Computed values

When La2Co2PdP4 [P-4m2] is calculated with r²SCAN, the states at the Fermi level is 0.34 per eV per atom.
We ran r²SCAN on HfNbAu [P4/nmm, no. 129] and found that its states at the Fermi level is 0.76 per eV per atom.
We ran r²SCAN on Mg2CuGa [P21/m] and found that its states at the Fermi level is 0.30 per eV per atom.
We ran r2SCAN+rVV10 on Y₄BCl₅ [C2/m, no. 12] and found that its states at the Fermi level is 0.35 per eV per atom.
When Y₅Pd₄Zn [P4/mmm, no. 123] is calculated with r²SCAN, the states at the Fermi level is 0.61 per eV per atom.
We ran r²SCAN on Y7GaS5 [Cmcm] and found that its states at the Fermi level is 0.52 per eV per atom.
When Co₃Ni₂Ir₆ [P-1, no. 2] is calculated with r²SCAN, the states at the Fermi level is 0.90 per eV per atom.
When La₂Mg₄RuPd [Amm2, no. 38] is calculated with r²SCAN, the states at the Fermi level is 0.62 per eV per atom.
We ran r2SCAN+U on Rb₃Cu₂InF₉ [C2/m, no. 12] and found that its states at the Fermi level is 0.056 per eV per atom.
We ran r²SCAN on PdPt₄Sb [P-1, no. 2] and found that its states at the Fermi level is 0.72 per eV per atom.
We ran r²SCAN on CaNiZn₂ [Cmcm, no. 63] and found that its states at the Fermi level is 0.54 per eV per atom.
When Ti₂FeB₂ [Cmmm, no. 65] is calculated with r²SCAN, the states at the Fermi level is 0.43 per eV per atom.
We ran r²SCAN on LaRuZn [P21/c] and found that its states at the Fermi level is 0.50 per eV per atom.
When Fe3Ni8 [C2/m] is calculated with r²SCAN, the states at the Fermi level is 0.81 per eV per atom.
When Y5Ru [P4/mmm] is calculated with r²SCAN, the states at the Fermi level is 0.78 per eV per atom.
When Fe2CuGa [I4/mmm] is calculated with r²SCAN, the states at the Fermi level is 0.35 per eV per atom.